| Compound | System | Theory | Remark | Result |
|---|---|---|---|---|
| substrate-free HfO2 film 6 cation layers thick, cut parallel to the (001) plane of the antipolar Pbca crystal | orientation referred to a 10.0 Å × 5.2 Å × 5.0 Å cell, in-plane strain ε_xx = ε_yy = +3%, uncovered faces | one-shot HSE06 on r²SCAN+rVV10 orbitals and geometries | this method missed its lab check; the k-mesh can miss a band edge | depth of the bulk valence band maximum below the average of the two surface vacuum levels 9.10 eV |
| a free-standing (112) film of 8 cation layers cut from tetragonal (P42/nmc) Hf0.5Zr0.5O2 | indexed on a 3.6 × 3.6 × 5.2 Å cell, Hf and Zr in alternate planes, with 1 × (O replaced by 2 Cl) on each face per 37 Å² cell | one-shot HSE06 on r²SCAN+rVV10 orbitals and geometries | not checked against measurements; the film left that phase as it relaxed, and what it became depends on the search; the k-mesh can miss a band edge | mean IE of the two faces 9.04 eV; depth of the conduction band minimum below the vacuum level, averaged over both faces 3.84 eV; calculated E_g (counting any surface states) 5.19 eV |
| substrate-free ZrO2 film 6 cation layers thick, cut parallel to the (100) plane of the antipolar Pbca crystal | reference cell for hkl: 10.1 × 5.3 × 5.1 Å, adsorbate loading per face: 2 HF per 27 Å² | one-shot HSE06 on r²SCAN+rVV10 orbitals and geometries | not checked against measurements; sensitive to the arrangement of H; the k-mesh can miss a band edge | mean IE of the two faces 8.80 eV; depth of the conduction band minimum below the vacuum level, averaged over both faces 3.10 eV; calculated E_g (counting any surface states) 5.71 eV |